First-principles data

* GaMoB in P-6m2, no. 187: DFT (r2SCAN) total magnetic moment per atom 0.00 μB per atom
* Ag4KCsTe2Se in C2/m, no. 12: r²SCAN+rVV10 total magnetic moment per atom 0.00 μB per atom
* SnZnSrSe4 in Fdd2, no. 43: DFT (r2SCAN) total magnetic moment per atom 0.00 μB per atom
* CdNaAs in Pnma, no. 62: DFT (r2SCAN) total magnetic moment per atom 0.00 μB per atom
* YFeAsO6 in P21/c: r²SCAN+U+rVV10 (remark: the magnetic order is undecided) total magnetic moment per atom 0.06 μB per atom
* Hf6FeTe2 in P-62m: DFT (r2SCAN) (remark: the magnetic order is undecided) total magnetic moment per atom 0.07 μB per atom
* V2NbC2Se2 in P-3m1, no. 164: DFT (r2SCAN) (remark: the magnetic order is undecided) total magnetic moment per atom 0.11 μB per atom
* Rh3B7O13Br in F-43c, no. 219: hybrid DFT (HSE06) total magnetic moment per atom 0.00 μB per atom
* ReTiBiKO6 in R3m, no. 160: hybrid DFT (HSE06) total magnetic moment per atom 0.00 μB per atom
* Sc5Si2Bi2 in Cmce, no. 64: r²SCAN+rVV10 total magnetic moment per atom 0.00 μB per atom
* BaVSe4 in Pc: DFT (r2SCAN) total magnetic moment per atom 0.00 μB per atom
* Li3CaCuS3 in R3m: DFT (r2SCAN) total magnetic moment per atom 0.00 μB per atom